First-principles data

YbNi5 (space group P6/mmm) by DFT (PBEsol) => lattice parameter a 4.804 Å, unit-cell parameter c 3.883 Å; vs experimental value: a = 4.842, c = 3.959 Å (D2d)